Calculated properties

compound, symmetry, case, functional, result
Sc3Pb, I4/mmm, "(100) surface plane, 6.5-Å-thick slab", DFT (PBEsol), workfunction 3.50 eV
Si4C3Ge, Amm2, "neutral copper in an interstitial position, 32-atom cell, μi = μi(pure element)", DFT (PBEsol), E_form 2.40 eV
NbW3Te6S2, -, sheet, r2SCAN meta-GGA, workfunction 5.04 eV
frankdicksonite (BaF2), -, "(111) surface plane, 14.4-Å-thick slab", DFT (PBE), IP 7.25 eV